First-principles data

With r²SCAN+SOC, we obtain for the (1 0 0) surface plane of LaYBC2 (I4mm, No. 107) (7.5 Å film) (remark: doubtful: the cells may differ in a second way, such as a distortion that only some of them made, so their differences needn't come from the stated change) a work function of 3.63 eV.
Calculations on the (10-10) surface plane of BaZrPd2Sb2 (P-3m1, No. 164) (11.8 Å film) with r²SCAN yield a work function of 4.13 eV.
With r²SCAN, we obtain for a neutral vacancy on the Te sublattice (VTe) (next to 2 Ti and 1 Zr) in a sheet of Zr2TiTe6 (27-atom cell) a work function of 4.79 eV.
Calculations on the (11-20) surface plane of CaLaRh4In2 (P-6m2, No. 187) (11.3 Å film) with HSE yield a work function of 3.49 eV.
With HSE, we obtain for the (1 0 0) surface plane of YPd2Ga (Pnma, No. 62) (10.9 Å film) a work function of 4.30 eV.
Calculations on the (1 1 0) surface plane of IrSnSe (P21/c, No. 14) (8.6 Å film) with DFT-LDA yield a work function of 5.28 eV.
Calculations on the (0 1 0) surface plane of Cr4N (Fdd2, No. 43) (4.6 Å film) with EV93 (remark: doubtful) yield a work function of 3.17 eV.
With r²SCAN, we obtain for the (1 0 0) surface plane of Nb2Cu (I4/mcm, No. 140) (12.5 Å film) a work function of 3.74 eV.
With GGA-PBEsol, we obtain for the (11-20) surface plane of VZrCN (R-3m, No. 166) (4.6 Å film) a work function of 3.58 eV.
With GGA-PBEsol, we obtain for the (111) surface of Ni2Si (Fm-3m) (6.1 Å film) a work function of 4.53 eV. Measurements on Ni2Si (Pnma) find a work function of 4.79 eV (polycrystal).
Calculations on a thin (10-10)-oriented layer of Sr6RhSb2 (about 8 Å thick (on the ordered crystal's own axes)) with HSE yield a work function of 2.58 eV.
With r²SCAN, we obtain for the (1 1 0) surface plane of AuZnGe (F-43m, No. 216) (4.3 Å film) a work function of 4.63 eV.
Calculations on the (0 1 0) surface plane of Au2Al (Cmc21, No. 36) (17.7 Å film) with r²SCAN+D3(BJ) (remark: doubtful) yield a work function of 4.73 eV.
Calculations on the (0 1 0) surface plane of Nb3B4 (Immm, No. 71) (6.6 Å film) with GGA-PBEsol yield a work function of 4.44 eV. In the lab, Nb3B4 (Immm) shows a work function of 3.88 eV (extrapolated to 0 K from linear high-temperature dependence).
With GGA-PBEsol, we obtain for the (1 0 0) surface plane of Cs2AgCuBr6 (I4/mmm, No. 139) (14.8 Å film) a work function of 5.97 eV.
Calculations on the (1 0 0) surface plane of YNbAsO (P4/nmm, No. 129) (5.9 Å film) with r²SCAN yield a work function of 3.65 eV.